First-principles data

Q: What does r2SCAN give for trigonal ScHfFe₃Ga (space group P-3m1)?
A: The volume is 14.9 Å³ per atom.